Task: estimate the r2SCAN result for Hf2PtAs (P21/m).
Answer: plasma frequency 3.26 eV, rms Fermi velocity 4.50 ×10⁵ m/s, resistivity times mean free path 22.5 ×10⁻¹⁶ Ω m², lowest plasma frequency 2.34 eV, highest plasma frequency 4.32 eV and resistivity times mean free path along best axis 13.4 ×10⁻¹⁶ Ω m²

Task: estimate the r2SCAN+rVV10 result for triclinic C15H12CdN4O4 (No. 2).
Answer: elastic constant (C11) 28.1 GPa, elastic constant (C12) 12.5 GPa, elastic constant (C13) 22.4 GPa, elastic constant (C22) 35.1 GPa, elastic constant (C23) 12.3 GPa and elastic constant (C33) 60.7 GPa

Q: What does r2SCAN+U+rVV10 give for monoclinic KCaFeBr5 (No. 15)?
A: The hole mass (along [10−1]) is 21 m_e, the hole mass (along b) is 27 m_e and the hole mass (at 7° from [101]) is 41 m_e.

Task: estimate the r2SCAN result for rhombohedral LaY2Al9 (No. 166).
Answer: shear modulus 46.3 GPa, Young's modulus 117 GPa, Poisson ratio 0.26, density 3.88 g/cm³, hydrostatic bulk modulus 81.6 GPa and universal anisotropy index 0.27

Task: estimate the r2SCAN+rVV10 result for SbSBr (Pnma).
Answer: gap slope with pressure -48.3 meV/GPa, calculated gap slope with log volume 1.09 eV, calculated least direct gap slope with log volume -0.05 eV and hydrostatic bulk modulus 22.6 GPa

Task: estimate the r2SCAN result for monoclinic V2Ni3Ir4 (No. 12).
Answer: resistivity times mean free path along worst axis 13.5 ×10⁻¹⁶ Ω m² and spin polarisation of current -8 %

Q: What does r2SCAN give for monoclinic Bi3(O2)(PO4)3 (No. 5)?
A: The energy above hull is 17 meV/atom, the cohesive energy is 4.70 eV/atom, the density is 5.60 g/cm³ and the formation energy with spin-orbit coupling is -1.783 eV/atom.

Task: estimate the r2SCAN result for orthorhombic Ca8Rh3Ag2 (No. 65).
Answer: mean Bader charge (Ca) 1.24 e, mean Bader charge (Rh) -2.10 e and mean Bader charge (Ag) -1.81 e

Q: What does r2SCAN give for monoclinic Bi6MgO8(SO4)2 (No. 5)?
A: The hole mass (at 4° from the normal to the ab plane) is 2.9 m_e, the hole mass (along b) is 9.3 m_e and the hole mass (at 4° from a) is 22 m_e.

Q: What does r2SCAN give for primitive tetragonal YRh4B4?
A: The formation energy is -0.64 eV per atom.

Task: estimate the r2SCAN result for orthorhombic TiP2 (titanium diphosphide) (No. 62) (remark: metallic, and in good metals electrons carry most of the heat).
Answer: electronic thermal conductivity by Wiedemann Franz at 300 K 15 W/(m K), bulk over shear modulus 1.43, longitudinal sound speed 7.86 km/s, transverse sound speed 4.73 km/s, mean sound speed 5.23 km/s, Debye temperature 642 K and minimum lattice thermal conductivity 1.6 W/(m K)

Q: What does r2SCAN give for orthorhombic Pa3B2C4 (No. 71)?
A: The plasma frequency is 2.89 eV, the rms Fermi velocity is 3.11 ×10⁵ m/s, the resistivity times mean free path is 19.4 ×10⁻¹⁶ Ω m², the lowest plasma frequency is 1.88 eV, the highest plasma frequency is 3.41 eV and the resistivity times mean free path along best axis is 14.7 ×10⁻¹⁶ Ω m².